| crystal | space group | system | experiment | theory | remark | result |
|---|---|---|---|---|---|---|
| Ba2PdAg3Sb4 | P-4m2 | Cu substituting for Ag (4-fold site), 1 in 12 | - | PBEsol | - | density of states within about 0.4 eV of the Fermi level 0.403 states/eV per atom |
| ordered Cd0.5Zn0.5O | P2 | Ga replacing Cd (site 2 of 2), substitution level 1/6 | - | LAK | doubtful: it includes the strain energy of another functional's geometry | substitution energy -1.12 eV |
| Ba7SrGe4As8 | P1 | - | - | r2SCAN | - | mean distance from Sr to its 7 nearest neighbours 3.343 Å |
| Bi2SSe2 | C2/m | Pb replacing Bi, substitution level 1/14 | - | r2SCAN | - | lattice constant a 7.166 Å; lattice constant b 12.48 Å; lattice constant c 4.088 Å; mean distance from the doped site to its 6 nearest neighbours 2.956 Å; change in volume per atom -0.562 % |
| Ga6P5As | C2 | - | - | PBEsol | - | formation energy -0.39 eV per atom |
| ZnGaSnSb3(100) surface | Imm2 | thickness t = 8.8 Å | - | r2SCAN | - | work function 4.69 eV |
| BaPbAl4O8 | Pm | - | - | M05-2X | - | calculated band gap 8.60 eV |
| ScCuSe2(110) surface | C2/m | thickness t = 11.1 Å | - | HSE12s | - | calculated smallest direct gap 2.312 eV |
| Sr2TiNbB8 | Immm | - | - | TM | doubtful: it includes the strain energy of another functional's geometry | formation energy -0.47 eV per atom |
| Ba6MoWO12 | R-3 | - | - | evGW0@r2SCAN | - | calculated band gap 4.41 eV |
| BaSrUCoO6 | F-43m | - | - | GAM | - | magnetic moment 0.30 μB per atom |
| Zr4VC2N3 | Imm2 | neutral antisite C on the N sublattice (site 3 of 3), 30-atom simulation cell | - | PBEsol | - | density of states within about 0.4 eV of the Fermi level 0.382 states/eV per atom |
| WMo2S6 | Cm | isolated sheet, number of layers: 1 | - | HSE06+D3(BJ) | - | electron affinity 4.18 eV |
| B1 CdSe | - | Ag replacing Cd, substitution level 1/16 | - | LDA | doubtful: it includes the strain energy of another functional's geometry | substitution energy 1.18 eV |
| RbBeI3 | C2/m | - | - | r2SCAN | - | lattice constant a 12.71 Å; lattice constant b 10.26 Å; lattice constant c 6.128 Å |
| RbCuFCl2 | I4/mcm | (100) surface, 7.3 Å film | - | HSE12s | doubtful: it includes the strain energy of another functional's geometry | surface energy 0.17 J/m² |
| Ti2V2C3 | C2/m | - | - | HSE12s | - | density of states within about 0.2 eV of the Fermi level 0.292 states/eV per atom |
| Fe7Ni | R-3m | neutral Fe vacancy (site 4 of 4), Fe-rich case, periodic cell with 32 atoms | - | PBEsol | - | formation energy 2.19 eV |
| ScZn2 | P63/mmc | - | - | HSE06 | - | density of states within about 0.4 eV of the Fermi level 0.576 states/eV per atom |
| ramsdellite TiO2 | Pnma | Ca substituting for Ti, 6.25% Ca | undoped TiO2 (phase not stated): band gap = 3.2 eV (pure) | DD-PBE0 | - | calculated widest gap near the Fermi level 3.128 eV; calculated gap between filled and empty levels 0.000 eV; largest spin moment on one atom 0.176 μB |
| Ca2Hf2Ge2O9Cl | P1 | far pair | - | r2SCAN | doubtful: the cells may differ in a second way, such as a distortion that only some of them made, so their differences needn't come from the stated change | interaction energy of the pair (negative for attraction) -2.663 eV |
| Ni6In2N | Fm-3m | neutral In vacancy, 36-atom simulation cell | - | r2SCAN | - | mean outward shift of the defect site's first shell of neighbours -0.037 Å; largest shift of a host atom 0.093 Å |
| HfNbSn(100) surface | I4/mmm | thickness t = 4.0 Å | - | HSE06 | doubtful: it includes the strain energy of another functional's geometry | surface energy 2.05 J/m² |
| HfZr4Zn5 | P4/mmm | Mo substituting for Hf, 1 in 4 | - | PBEsol | - | substitution energy 1.60 eV |
| TiAgF6 | P-1 | neutral O interstitial defect, 32-atom simulation cell | - | PBEsol | doubtful: the moment doesn't fit the electron count, so bands are partly filled on this k-mesh | net spin moment of the cell 3.885 μB; largest spin moment on one atom 0.580 μB |
| BaSrBiAt | R3m | - | - | HSE06 | - | calculated widest gap near the Fermi level 1.391 eV; calculated gap between filled and empty levels 1.391 eV |
| Ti2Rh3Cu | P-3m1 | (10-10) surface, 3.7 Å film | - | HSE06 | doubtful: it includes the strain energy of another functional's geometry | surface energy 2.40 J/m² |
| Y6ScGaN8 | R-3m | S substituting for N (site 2 of 4), 1 in 24 | - | HSE06 | doubtful: it includes the strain energy of another functional's geometry | substitution energy 0.42 eV |
| Hf2BC3 | Imm2 | - | - | PBEsol | doubtful: the cell and its end members may not have kept one structure | energy of mixing from HfB2 and HfC2 in the P6/mmm structure 14.01 meV/atom |
| Nb2Co2GaSb | I-42d | - | - | SevenNet-l3i5+D3(BJ) (machine-learned potential) | - | bulk modulus 177 GPa |
| MgPt6Al | P4/mmm | neutral antisite Pt on the Al sublattice, 32-atom simulation cell | - | PBEsol | - | density of states within about 0.4 eV of the Fermi level 0.797 states/eV per atom |
| SrUO4 | R-3m | - | - | MACE-MPA-0 (machine-learned potential) | - | volume 14.1 Å³ per atom |